formula	case	theory	remark	result
dried a-SiO2 with strained, exposed Si atoms and 1.4 free OH groups per nm²	intact adsorbed PH3, surface concentration Γ = 0.69 nm⁻²	r2SCAN on r2SCAN+rVV10 geometries	one small patch, and a learned potential made the glass; the surface is metastable, as it has a lower form	ΔE_vac relative to the adsorbate-free surface -0.91 eV
a-InGaZnO4	O atom (bonded to 3 In and 1 Ga; 3.29 Å from the defect) at an O vacancy (charge 0; the missing O was bonded to 1 In, 1 Ga and 2 Zn; nearest metals Ga at 1.7 Å, Zn at 1.8 Å, Zn at 2.3 Å, In at 2.4 Å and Zn at 3.2 Å)	r²SCAN	not checked against measurements; a learned potential made the glass; with the core hole its sign may differ	ΔEB(O 1s, initial state) with respect to the pristine-film O average 0.12 eV; initial-state O 1s core-level binding energy shift relative to the same atom in the defect-free structure 0.00 eV